Calculated properties

* Na₂AgYF₆ (P2₁/c): r2SCAN E_f -3.1 eV atom⁻¹
* Ca₃AlSn₂ (Pnma): r2SCAN shortest Al–Sn bond length 2.71 angstrom, shortest Ca–Al bond length 3.10 angstrom, shortest Ca–Sn bond length 3.18 angstrom
* Sc5Mg4Zn (P4/mmm): r2SCAN calculated band-gap energy 0.0 eV
* Mg₂In₇ (P-31m): r2SCAN modulus of elasticity in shear 6.2 GPa, elastic modulus (E) 17.7 GPa, Poisson coefficient 0.42, mass per unit volume 6.30 g/cm3, bulk modulus B 27.4 GPa, universal elastic anisotropy index 12
* La2Pd3ZnSb4 (P-4m2): r2SCAN mean La Bader volume 23.8 Å^3, mean Pd Bader volume 21.6 Å^3, mean Zn Bader volume 16.0 Å^3, mean Sb Bader volume 25.7 Å^3
* B20 FeGe (P2₁3): r2SCAN absorption cross section per unit volume of a small sphere in water from 400 to 700 nm 10 μm²/μm³, absorption cross section per unit volume of a small sphere in water from 700 to 1350 nm 4.0 μm²/μm³
* Sr2YFeO5 (Cmc21): r2SCAN mean Fe spin magnetic moment including the spin polarization it induces 4.85 μ_B
* LiCrAs₂O₇ (C2): r2SCAN+U electron density-of-states effective mass 3.5 m0, NC (300 K) 1.6e+20 cm^-3, separation between the lowest conduction band and the next one of the same spin 0.19 eV, hole mass 10 m0, effective hole mass for density of states calculations 14 m0, valence-band effective DOS at 300 K 1.3e+21 cm^-3
* La₂NiGa₂ (C2/m): r2SCAN imaginary part of the dielectric constant due to interband transitions at 3 eV 12, imaginary part of the dielectric constant due to interband transitions at 5 eV 6.4
* AlTi₄N₂S (P-6m2): r2SCAN real part ε1 of the complex permittivity for 633 nm light 1.3, imaginary permittivity ε″ at 633 nm 20
* Ba₄CoOs₂O₁₂ (R-3m): r2SCAN+U E_f -2.2 eV atom⁻¹
* Ba₃AmTa₂O₉ (P-3m1): r2SCAN Am-site μ_spin magnitude (incl. SOC) 5.50 μ_B, total spin magnetization with SOC 6.81 μB per formula unit